Q: What does SCAN+rVV10 give for ordered Sc0.5Ga0.5N (#26)?
A: The energy of formation is -1.27 eV per atom.

Task: estimate the vdW-DF3-opt2 result for the niobium titanium germanide NbTi3Ge2 (#107).
Answer: energy of formation -0.59 eV per atom

Task: estimate the r2SCAN+D3(BJ) result for PtAsO2F6 (Cmmm).
Answer: lowest optical phonon at the zone centre (negative if imaginary) -150.9 cm⁻¹

Q: What does PBEsol give for the chromium boride CrB2 (#166)?
A: The lowest optical phonon at the zone centre (negative if imaginary) is 278.9 cm⁻¹.

Q: What does PBEsol give for NiAl (P3m1)?
A: The resistivity from phonons at 300 K (in the basal plane) is 15.43 μΩ cm, the resistivity from phonons at 300 K (along c) is 17.61 μΩ cm, the electron-phonon coupling constant λ is 0.247 and the electrons' mean free path at 300 K is 8.653 nm.
Experimentally, NiAl (Pm-3m) has a resistivity of 9.3 μΩ cm (300 K). Experimentally, NiAl (cubic, Pm-3m) has a resistivity of 22 μΩ cm.

Task: estimate the vdW-DF3-opt1 result for V3Mo2 intermetallic (#139).
Answer: volume 13.9 Å³ per atom

Q: What does PBEsol give for NbMo5 intermetallic (#65)?
A: The volume is 15.6 Å³ per atom.

Q: What does PET-OMAD-S (machine-learned potential) give for AlNbPt2 intermetallic (#123)?
A: The volume is 15.0 Å³ per atom.

Task: estimate the EV93 result for Rb2Se (Fdd2) (on the lattice of Cs2Se).
Answer: mean electronic relative permittivity 3.284 and long-wavelength refractive index (mean over directions) 1.812

Task: estimate the r2SCAN result for CF2Sc2 (#164).
Answer: mean electron mass 0.65 electron masses

Q: What does PBEsol give for Zr2VMo intermetallic (#166)?
A: The lattice constant a is 4.653 Å, the lattice constant c is 11.54 Å, the density is 7.579 g/cm³ and the mean distance to the nearest neighbour is 2.853 Å.

Q: What does LDA give for Mg2ZnO3 (P42/mmc)?
A: The theoretical smallest direct gap is 2.034 eV.

Q: What does LDA give for ordered In0.5Al0.5P0.5As0.5 (#160)?
A: The volume is 23.4 Å³ per atom.

Task: estimate the DSH result for the potassium gold oxide KAuO2 (#63) (+1.5% isotropic strain within the (001) plane).
Answer: theoretical band gap 5.27 eV

Q: What does SCAN give for the lanthanum ruthenium phosphide LaRuP (#194) (remark: doubtful: the average over energy may be far from the value at the Fermi level itself, and can even change the other way)?
A: The density of states within about 0.2 eV of the Fermi level is 0.835 states/eV per atom.

Q: What does PBEsol give for the indium gallium aluminum arsenide InGa2Al3As6 (#156) (+1.5% isotropic strain within the (0001) plane) (remark: without LO-TO splitting)?
A: The top optical phonon is 367 cm⁻¹.